* NbTa2Ge2Si4 (C222): DFT-HSE06 (remark: doubtful: it includes the strain energy of another functional's geometry) formation enthalpy -0.48 eV atom⁻¹
* Sc2InN3 (P-3m1), +1% [0001] uniaxial strain, lateral dimensions fixed: DFT-HSE06 computed bandgap 2.07 eV
* ordered Mg0.25Cd0.5Hg0.25S (P3m1): DFT-r2SCAN formation enthalpy -0.88 eV atom⁻¹
* SrAg4Sb2 (R-3m), uniaxial strain ∥ [11-20]: +3%: DFT-HSE06 computed bandgap 0.00 eV
* LaYZn2In2 (P-3m1): PET-OMAD-S (machine-learned potential) volume 23.4 Å^3/atom
* Ti4RhAg (P4/mmm): rev-vdW-DF2 volume 16.3 Å^3/atom
* RuAu5 (Cmmm): DFT-r2SCAN formation enthalpy 0.24 eV atom⁻¹
* BaGa2Si2 (P-3m1), on the lattice of BaAl2Si2: HISS+SOC density of states N(E) averaged over approximately E_F ± 0.2 eV 0.089 states/eV per atom
* Ba4PBr5 (Immm): DFT-PBEsol ⟨ε_∞⟩ 4.144, directionally averaged long-wavelength refractive index 2.036
* Na3ScP2O8 (C2/m): r2SCAN+D3(BJ)-ATM ⟨ε_∞⟩ 2.709, directionally averaged long-wavelength refractive index 1.646
* Y2Ir2In (Immm), +3% (100) biaxial strain: PET-OMAD-S (machine-learned potential) volume 21.6 Å^3/atom
* MoZnAl2 (I-4m2): HISS C44 123.2 GPa, polycrystalline Poisson's ratio ν (Hill average) 0.195, polycrystalline longitudinal elastic wave velocity v_l 7.145 km/s, polycrystalline transverse sound velocity 4.399 km/s, Debye temperature Θ_D from the average sound velocity 594.4 K
* Ti3Se (Cmcm): optB88-vdW (remark: doubtful: it includes the strain energy of another functional's geometry) formation enthalpy -0.63 eV atom⁻¹
* CuInCl4 (I-4): DFT-r2SCAN (remark: doubtful) directionally averaged hole effective mass (harmonic mean) 8.360 m_0
* TbOF (P4/nmm): HLE17 net magnetization 2.00 Bohr magnetons per atom
* Ba2LuO3Br (P4/nmm): r2SCAN+D3(BJ) directionally averaged hole effective mass (harmonic mean) 1.525 m_0
* ordered Mg0.5Hg0.5S (R-3m): DFT-PBEsol formation enthalpy -0.77 eV atom⁻¹
* Hf3N4 (C2/m): DFT-r2SCAN VRH shear modulus G 133.4 GPa, E_VRH 331.5 GPa, polycrystalline Poisson's ratio ν (Hill average) 0.243, polycrystalline longitudinal elastic wave velocity v_l 6.033 km/s, polycrystalline transverse sound velocity 3.517 km/s
* CdCuZn2 (P4/mmm), on the lattice of AgCuZn2: DFT-HSE06 density of states N(E) averaged over approximately E_F ± 0.2 eV 0.138 states/eV per atom
* Ta2ZnAl (Amm2), +1% (001) biaxial strain: DFT-PBEsol volume 16.2 Å^3/atom
* beta-nickel diarsenide: TM density of states N(E) averaged over approximately E_F ± 0.2 eV 0.378 states/eV per atom
* HfRu2B2 (I4/mmm): DFT-HSE06 frequency of the lowest Γ-point optical mode (negative values denote imaginary frequencies) 94.69 cm⁻¹
* YBiSe2F2 (Pm): vdW-DF3-opt1 mixing energy relative to BiSeF and YSeF in the P3m1 structure -8.840 meV atom⁻¹
* Hg5AuCu2 (I4/mmm): MACE-MPA-0 (machine-learned potential) Debye temperature Θ_D from the average sound velocity 73.90 K